Calculated properties

When gaseous LaCl3(NCMe) (name: (acetonitrile)trichlorolanthanum) is calculated with binary-encounter-Bethe (BEB) theory on G0W0 levels//ωB97X-D3(BJ) (remark: not checked against measurements), the electron-impact ionisation rate coefficient for Maxwellian electrons at kT = 2 eV is 6.7e-16 m³/s, the electron-impact ionisation rate coefficient for Maxwellian electrons at kT = 3 eV is 5.5e-15 m³/s, the electron-impact ionisation rate coefficient for Maxwellian electrons at kT = 5 eV is 3.5e-14 m³/s and the electron-impact ionisation rate coefficient for Maxwellian electrons at kT = 10 eV is 1.7e-13 m³/s.
We ran binary-encounter-Bethe (BEB) theory on Hartree-Fock orbitals with an ωB97M-V threshold on gaseous OsO2 (name: osmium dioxide) (remark: not checked against measurements) and found that its electron-impact ionisation rate coefficient for Maxwellian electrons at kT = 2 eV is 1.1e-16 m³/s and its electron-impact ionisation rate coefficient for Maxwellian electrons at kT = 3 eV is 9.8e-16 m³/s.
When gaseous WCl5(OtBu) (name: (tert-butoxo)pentachlorotungsten) is calculated with binary-encounter-Bethe (BEB) theory on G0W0 levels//ωB97X-D3(BJ) (remark: not checked against measurements), the electron-impact ionisation rate coefficient for Maxwellian electrons at kT = 2 eV is 6.9e-16 m³/s, the electron-impact ionisation rate coefficient for Maxwellian electrons at kT = 3 eV is 6.4e-15 m³/s, the electron-impact ionisation rate coefficient for Maxwellian electrons at kT = 5 eV is 4.5e-14 m³/s and the electron-impact ionisation rate coefficient for Maxwellian electrons at kT = 10 eV is 2.4e-13 m³/s.
We ran binary-encounter-Bethe (BEB) theory on G0W0 levels//ωB97X-D3(BJ) on gaseous PCl2(NiPr2) (name: dichloro(diisopropylamino)phosphine) (remark: not checked against measurements) and found that its electron-impact ionisation rate coefficient for Maxwellian electrons at kT = 2 eV is 6.7e-16 m³/s, its electron-impact ionisation rate coefficient for Maxwellian electrons at kT = 3 eV is 5.7e-15 m³/s, its electron-impact ionisation rate coefficient for Maxwellian electrons at kT = 5 eV is 3.9e-14 m³/s and its electron-impact ionisation rate coefficient for Maxwellian electrons at kT = 10 eV is 2.1e-13 m³/s.